crystal	symmetry	method	bulk elastic modulus [GPa]	lab value
As1 F5	P63/mmc	r2SCAN	9	-
CoPd2Be3 intermetallic	P-3m1	r2SCAN	173	-
magnesium indium antimonide MgIn2Sb2	R-3m	r2SCAN+rVV10	45	-
ordered Hg0.5Cd0.5O	P21/c	r2SCAN+rVV10	65	-
KNaVMoO6	P4/nmm	r2SCAN	116	-
orthorhombic Mn2B	-	r2SCAN	221	-
niobium molybdenum manganese carbide NbMo2Mn2C	P41212	r2SCAN	196	-
cobalt iron scandium oxide CoFeScO4	R3m	r2SCAN+U	177	-
ilmenite-type NaNbO3	R-3	PBEsol	82	NaNbO3 (Pbcm): bulk modulus = 157.5 GPa (298 K)
ScNi intermetallic	Pm-3m	r2SCAN	117	-
Cu2 O3	P2/c	r2SCAN+U	125	-
F2 O2 Te1	P21/c	r2SCAN+rVV10	50	-
ScZr4Ti3Fe16 intermetallic	R3m	r2SCAN	138	-
AlV2O4	Imma	r2SCAN+U	167	-
Mn2Hf3MoN3	Cmme	PBEsol	271	-
Mg1 Po1	P63mc	r2SCAN	32	-
Zr2VAl3 intermetallic	P63/mmc	PBEsol	121	-
tantalum chromium carbide Ta17CrC9	P3m1	r2SCAN	261	-
Mn4Fe3Ga2 intermetallic	P-1	r2SCAN	104	-
VOF	Pmn21	r2SCAN+U	167	-
titanium vanadium nitride Ti3VN4	I4/mmm	r2SCAN	285	-
cubic SrF2	Fm-3m	r2SCAN+rVV10	77	bulk modulus = 71.3 GPa
zinc beryllium tungsten nitride ZnBe3WN4	R3m	r2SCAN	246	-
zirconium ruthenium oxide ZrRuO4	I41md	r2SCAN	229	-
Sr3(AsO4)2	R-3m	r2SCAN	92	-
ThCr2Si2-type BaRu2As2	I4/mmm	r2SCAN	85	-
ThMn4C4	I4/m	r2SCAN	170	-
tungsten molybdenum nitride WMo2N6	Cmcm	r2SCAN	358	-
NaSrNbVO6	P21	r2SCAN	116	-
sodium copper oxide NaCuO2	R-3m	r2SCAN+U	127	-
Ge2 Sb2 Zn1	C2/m	r2SCAN+rVV10	56	-
MgMn2Zn	Fm-3m	r2SCAN	72	-